Simulation summary

We ran GGA-PBE on a (100)-oriented orthorhombic AlGa2As3 surface (space group Imm2, no. 44) (d_slab = 6.1 Å) and found that its mean NN distance is 2.479 Å, its slab thickness d between the centres of the outermost atoms is 4.555 Å and its shortest interatomic distance d_min is 2.458 Å.
When a (100)-oriented orthorhombic BiNaSSe surface (space group Pmn2_1, no. 31) (d_slab = 4.2 Å) is calculated with GGA-PBE, the mean NN distance is 2.738 Å, the slab thickness d between the centres of the outermost atoms is 3.253 Å and the shortest interatomic distance d_min is 2.611 Å.
We ran GGA-PBE on a thin (100)-oriented layer of PtPdS2 (~9 Å thick ({101} of the parent tetragonal lattice), outermost S replaced by Se) and found that its mean NN distance is 2.324 Å, its z_max − z_min of the atomic positions is 7.987 Å and its dNN between a substituted site and the rest of the film is 2.398 Å.
We ran GGA-PBE on a (11-20)-oriented 2H-elemental silver surface (d_slab = 8.8 Å) and found that its mean NN distance is 2.855 Å, its slab thickness d between the centres of the outermost atoms is 7.150 Å and its shortest interatomic distance d_min is 2.850 Å.
When a (001)-oriented rutile titania surface (space group P4_2/mnm, no. 136) (d_slab = 8.8 Å) is calculated with DFT-LDA, the mean NN distance is 1.792 Å, the slab thickness d between the centres of the outermost atoms is 7.476 Å and the shortest interatomic distance d_min is 1.761 Å.
When the (001) surface of Mg2ZnSi2 (space group P2/c) (16.7 Å film) is calculated with GGA-PBEsol, the mean NN distance is 2.557 Å, the slab thickness d between the centres of the outermost atoms is 15.79 Å and the shortest interatomic distance d_min is 2.393 Å.
When a (100)-oriented orthorhombic VTiO4 surface (space group Pmn2_1, no. 31) (d_slab = 4.4 Å) is calculated with GGA-PBE, the mean NN distance is 1.766 Å, the slab thickness d between the centres of the outermost atoms is 5.179 Å and the shortest interatomic distance d_min is 1.603 Å.
We ran GGA-PBE on a (010)-oriented B33 NiZr surface (d_slab = 10.0 Å) and found that its mean NN distance is 2.639 Å, its slab thickness d between the centres of the outermost atoms is 7.630 Å and its shortest interatomic distance d_min is 2.601 Å.